{"formula": "6-atom Ni cluster on bare Ta-terminated θ-TaN(0001)", "case": "lowest form found, unreacted with the surface", "xc": "RPBE", "remark": "the same calculation in r2SCAN+rVV10 missed its lab check", "binding energy per atom relative to isolated adatoms (positive = bound) [eV]": 0.05, "single-atom removal energy, referenced to an isolated adatom on the surface [eV]": 0.26, "E/atom above the bulk metal [eV]": -0.48, "energy released per atom on forming the adsorbed cluster from free gas-phase atoms (positive if exothermic) [eV]": 4.61, "binding energy relative to separate adsorbed clusters of 4 and 2 atoms (positive if bound) [eV]": 0.44, "binding energy relative to separate adsorbed clusters of 3 and 3 atoms (positive if bound) [eV]": 0.38}
{"formula": "the gas-phase dissociative electron attachment e⁻ + SiHCl2Br → SiHCl2⁻ + Br", "xc": "CCSD(T)//ωB97X-D3(BJ)", "remark": "not checked against measurements", "0 K thermochemical threshold energy [eV]": 1.62}
{"formula": "a-Al2O3 (7.2 OH/nm²)", "case": "reaction C6H5O* + H* → phenol at a full inhibitor layer of phenol (bound by phenol + OH* → C6H5O* + H2O; 3.6 per nm²), 1.11 nm² cell", "xc": "transition-state theory on optB88-vdW//r²SCAN+rVV10", "remark": "r2SCAN+rVV10 missed its lab check on layers' densities and losses; one patch of a glass that a learned potential made; the slab has a lower form", "Arrhenius activation energy Ea,f of the forward step, T = 250 °C [eV]": 0.39, "log10[k₊ (s⁻¹)] for the forward reaction at 250 °C": 8.8, "log10 of the reverse rate constant in s⁻¹ at 250 °C": 10.4, "Ea,des of the gaseous product at 250 °C (Arrhenius) [eV]": 0.90, "common logarithm of k_des in s⁻¹ for the volatile product at 250 °C": 8.9}
{"formula": "(101)-oriented α-cristobalite SiO2 with a single-silanol surface concentration of 4.9 × 10¹⁴ cm⁻²", "case": "O atom (in a molecule with no bond to the surface; bonded to H and C; donating an H bond to O) of intact adsorbed acetic acid, coverage 0.61 per nm²", "xc": "PBEsol ΔSCF on r²SCAN+rVV10 geometries", "remark": "its lab check passed, but had no case like this", "O 1s core-level binding energy (CLBE, from the surface's pre-adsorption vacuum level, aligned to one measured peak) [eV]": 539.64, "ΔBE(O 1s) vs. the substrate peak [eV]": 1.70}
{"formula": "4H-CSi", "case": "oxygen on the carbon site, in its lowest form at each charge", "xc": "HSE06 hybrid DFT", "remark": "its two charges lie on unlike sites or axes; not checked against measurements", "transition level ε(+1/0) measured from the VBM [eV]": 2.32, "linear pressure coefficient of ε(+1/0) − E_VBM [meV/GPa]": 8, "pressure coefficient of EC − ε(+1/0) [meV/GPa]": -6}
{"formula": "interstitial H in a non-crystalline In-Ga-Zn mixed oxide (In:Ga:Zn = 2:1:2 by moles of metal)", "case": "charge +1, as a hydroxyl whose O is bonded to Zn at 1.93 Å, Zn at 2.07 Å, In at 2.43 Å, with the next O 1.97 Å from H", "xc": "r2SCAN meta-GGA", "remark": "a learned potential made the glass; this method's wavenumbers just missed their lab check", "harmonic O-H stretching frequency [cm^-1]": 3495, "r(O–H) [Å]": 0.979, "Bader charge of H [e]": 0.61}
{"formula": "AlH2(Me-amd) adsorbed on Al/Ni-terminated NiAl(110)", "case": "Me-amd: N,N'-dimethylacetamidinate", "xc": "rev-vdW-DF2", "carbon–carbon bond length in the adsorbate [Å]": 1.50, "intra-adsorbate Al–H bond length [Å]": 1.88}
{"formula": "amorphous indium gallium zinc oxide with an atomic ratio of In:Ga:Zn = 1:2:1", "case": "O atom (bonded to 2 In and 2 Ga; to 1 In and 2 Ga without the defect; 3.54 Å from the defect) at interstitial H (charge -1; as a hydroxyl; nearest metals Ga at 2.3 Å, In at 2.4 Å, Ga at 2.6 Å, Zn at 2.6 Å and In at 2.6 Å)", "xc": "LAK on r²SCAN geometries", "remark": "such values missed their lab check; a learned potential made the glass; metals trap two of the electrons, and in HSE06 such forms are almost never as stable as charge +1; includes a lasting rearrangement of the glass", "¹⁷O QCC (C_Q) [MHz]": -3.31}
{"formula": "clean (110) surface of tungsten", "case": "reaction Ta(NMe2)5 → Ta(NMe2)4* + NMe2* (Ta(NMe2)5 = pentakis(dimethylamido)tantalum) at a full inhibitor layer of bis(dimethylamino)dimethylsilane (bound by SiMe2(NMe2)2 → SiC4H12N* + C2H6N*; 1.3 per nm²), 1.48 nm² cell", "xc": "r²SCAN+rVV10", "remark": "not checked against measurements; the inhibitors move aside, over an unknown barrier", "TS energy relative to separated reactants [eV]": 2.27, "surface reaction barrier starting from the adsorbed state [eV]": 3.01, "increase in TS energy caused by the inhibitor, relative to the uninhibited surface, each at its best site [eV]": 4.81}
{"formula": "an isolated pair of neutral Cs and Tl atoms", "case": "lowest electronic state found, head-on collision, by centre-of-mass energy", "xc": "scalar-relativistic CCSD(T)", "remark": "not checked against measurements", "minimum interatomic separation R_min in a collision at 300 eV [Å]": 1.059, "minimum interatomic separation R_min in a collision at 1000 eV [Å]": 0.792, "minimum interatomic separation R_min in a collision at 3000 eV [Å]": 0.580}
{"formula": "perovskite SrTiO3 supercell of 4 formula units with 1 Sr removed and 2 H added interstitially", "case": "lowest arrangement found, stress-free, space group Cm, pseudocubic axes a ≤ b ≤ c", "xc": "r²SCAN+rVV10", "remark": "not checked against measurements; from finite fields, so perhaps 2-3% low", "optical dielectric constant ε_opt (E ∥ a)": 5.26, "ε∞ along b": 4.95, "electronic (ion-clamped) permittivity along c": 4.53}
{"formula": "non-crystalline InGaZnO4 formed by cooling at 3 kelvin per picosecond", "case": "O atom (bonded to 1 In and 2 Ga at 1.84 to 2.19 Å), defect-free, quenched sample 2", "xc": "r2SCAN meta-GGA", "remark": "such values missed their lab check; a learned potential made the glass", "¹⁷O QCC (C_Q) [MHz]": 5.36, "electric field gradient asymmetry parameter": 0.70}
{"formula": "Cs–Pb pair (neutral atoms, isolated)", "case": "lowest electronic state found, spin-unrestricted", "xc": "scalar-relativistic r²SCAN", "twice the total spin projection (2S_z) at 1.6 Å": 1, "twice the total spin projection (2S_z) at 1.8 Å": 1, "twice the total spin projection (2S_z) at 2 Å": 1, "twice the total spin projection (2S_z) at 2.2 Å": 1, "twice the total spin projection (2S_z) at 2.4 Å": 1, "twice the total spin projection (2S_z) at 2.6 Å": 3}
{"formula": "H-terminated Si(100)-(2×1), one H per dimer atom", "case": "etch step (*Si)2(*SiH)SiF + HCl(g) → (*Si)2SiClF + *SiH2 (HCl breaking the Si-Si dimer bond), 1.18 nm² cell", "xc": "transition-state theory on HSE06-D3(BJ)//r²SCAN+rVV10", "remark": "r2SCAN+rVV10 missed its lab check on barriers", "log10 of the rate per vacant site in s⁻¹ for barrier crossing from the gas phase, 1 Torr and 25 °C": -17.3, "log10 of the rate per vacant site in s⁻¹ for barrier crossing from the gas phase, 1 Torr and 250 °C": -8.5, "log10 of the rate per vacant site in s⁻¹ for barrier crossing from the gas phase, 1 Torr and 600 °C": -3.8, "log10 k_ads→TS (s⁻¹) at 25 °C, adsorbed state as reactant": -11.7, "log10 k_ads→TS (s⁻¹) at 250 °C, adsorbed state as reactant": -1.5}
{"formula": "initially bare TiN(100), then modified (N replaced by O: 8.4 per nm²)", "case": "recoil ejection of O from the surface, kick along the outward normal to the O atom, which has 5 O-Ti bonds to the surface and lies 0.18 Å below the highest atom, 0.71 nm² cell at 0 K", "xc": "r2SCAN meta-GGA", "mean length of its O-Ti bonds to the surface (before the kick) [Å]": 2.14, "pre-kick Bader charge of the kicked O [e]": -1.43, "avg. Bader charge (bonded Ti neighbors, pre-kick) [e]": 1.65}
{"formula": "freestanding HfO2 membrane with (101) faces and 5 cation layers, derived from the polar oIII polymorph (Pca2_1)", "case": "polar axis c, bare", "xc": "LDA on r²SCAN+rVV10 geometries", "remark": "not checked against measurements", "ΔE_bulk of the parent phase relative to the m-phase (P21/c) [meV per cation]": 48.6}
{"formula": "(110) surface of tantalum carrying 3.3 Cl per nm² on the terrace", "case": "etch step *TaO + *Cl → TaOCl(g) (the Ta is an adatom, and takes Cl from the terrace), 1.23 nm² cell", "xc": "RPBE//r²SCAN+rVV10", "remark": "not checked against measurements", "ΔE_rxn (to adsorbed products) [eV]": 0.25, "ΔE_rxn with the product adsorbed in its lowest-energy form found [eV]": -0.31}
{"formula": "reaction Ru(cymene)(chd)* + O* → Ru(cymene)* + cyclo[CH(O)CH2CH2CHCHCH]* on Ru(0001)", "case": "chd: 1,3-cyclohexadiene, cymene: p-cymene", "xc": "optB88-vdW//rev-vdW-DF2", "remark": "this method puts whole depositions too far uphill", "ΔE_rxn (species adsorbed separately) [eV]": -1.72}
{"formula": "beta-Si3N4", "sg": "P63/m", "case": "interstitial N, net spin 1 μB at charge -2 and 0 μB at charge -3, in a metastable form at charge -3", "xc": "DD-r²SCAN", "remark": "one charge is never the lowest (negative U); such values missed their lab check", "vertical optical emission energy, conduction band to defect, charge -2 before capture [eV]": 0.79, "vertical photoionization energy for electron emission from charge state -3 [eV]": 3.59, "vertical transition energy for radiative hole capture, initial charge state -3 [eV]": 3.36, "Franck-Condon photoionization energy for hole release from charge -2 [eV]": 6.16}
{"formula": "h-BN-like AlN with 16.7% Sc substitution on the cation sublattice, layers constrained to be planar", "case": "clamped to the wurtzite phase's (0001) plane at +1% biaxial strain, one quasi-random Al40Sc8N48 cell", "xc": "r2SCAN meta-GGA", "remark": "not checked against measurements", "energy relative to the wurtzite film [meV per formula unit]": 267.6}
{"formula": "amorphous indium gallium zinc oxide with an atomic ratio of In:Ga:Zn = 4:2:3", "case": "In atom (bonded to 5 O; to 6 O without the defect; 2.74 Å from the defect) at an O vacancy (charge +2; the missing O was bonded to 3 In and 1 Ga; nearest metals In at 2.0 Å, In at 2.4 Å, In at 2.7 Å, Ga at 2.9 Å and In at 3.2 Å)", "xc": "HSE06 on r²SCAN geometries", "remark": "such values missed their lab check, which had only other elements; a learned potential made the glass", "nuclear quadrupole interaction constant C_Q(¹¹⁵In) [MHz]": 372}
{"formula": "amorphous indium gallium zinc oxide with an atomic ratio of In:Ga:Zn = 10:1:1", "case": "O atom (bonded to 4 In at 2.09 to 2.22 Å), defect-free, quenched sample 4", "xc": "LAK on r²SCAN geometries", "remark": "such values missed their lab check; a learned potential made the glass", "¹⁷O QCC (C_Q) [MHz]": -2.04}
{"formula": "Pca2₁ HfO2 with 6.25% Ti on the cation sites", "case": "(111) film at +1% biaxial strain, one quasi-random Hf30Ti2O64 cell", "xc": "r²SCAN+rVV10", "Z*(Ti), mean [e]": 5.23, "Z*(Hf), mean [e]": 5.23, "Z*(O), mean [e]": -2.61}
{"formula": "amorphous In-Zn oxide (In:Zn = 1:2)", "case": "In atom (bonded to 6 O; 3.71 Å from the defect) at an O vacancy holding two H (charge 0; as two H on metals; the missing O was bonded to 4 In; nearest metals In at 2.3 Å, In at 2.6 Å, In at 2.6 Å, In at 2.8 Å and Zn at 3.0 Å)", "xc": "r2SCAN meta-GGA", "remark": "not checked against measurements; a learned potential made the glass; with the core hole its sign may differ", "In 1s BE shift (initial state only) vs. mean In BE of the defect-free film [eV]": 0.05, "In 1s BE shift (initial state only, same atom, defective minus pristine) [eV]": -0.08}